r2SCAN+U gives Bi2NiMnO6 (R3) a bulk modulus of 128 GPa.

r2SCAN+U predicts that CoCu5Ca2O8 (P-4m2, #115) has a shear modulus of 67 GPa and a Young's modulus of 178 GPa.

DFT-HSE06 predicts that AuCuS (Cmcm, #63) has a calculated band gap of 0.70 eV.

r2SCAN+rVV10 predicts that AuFeZnSe3 (P1, #1) has a largest atomic moment of 3.47 μB, a magnetisation of 0.00 T, a size of the spin polarisation at Fermi level of 44 % and a lead of parallel spins over the best other order of -240 meV per magnetic atom.

r2SCAN+rVV10 gives RuTi2O7 (P2_1/c, #14) (remark: the magnetic order is undecided) a largest atomic moment of 0.19 μB, a magnetisation of 0.00 T, a size of the spin polarisation at Fermi level of 0.00 % and a lead of parallel spins over the best other order of 0.0 meV per magnetic atom.

DFT-r2SCAN gives Ta7Si (Im-3m, #229) a formation energy of -0.12 eV per atom.

DFT-r2SCAN gives Al2N (P3m1, #156) a density of 2.93 g/cm³, an energy above competing phases of 141 meV/atom, a cohesive energy of 4.94 eV/atom and a states at Fermi level of 0.16 per eV per atom.

DFT-r2SCAN predicts that Hf2MnCaSe6 (Fdd2, #43) has a magnetic moment of 0.00 μB per atom.

DFT-r2SCAN predicts that the (2 0 1) face of L10 PtCr (P4/mmm, #123) has a surface energy of 2.31 J/m².

DFT-r2SCAN predicts that Zn2NiMnHfGe4 (Amm2, #38) has a volume of 17.8 Å³ per atom.

r2SCAN+rVV10 gives BiRuF7 (P1) a magnetic moment of 0.00 μB per atom.

r2SCAN+U gives BaFe2P2O8 (P1, #1) a density of 4.51 g/cm³ and an energy above competing phases of -15 meV/atom.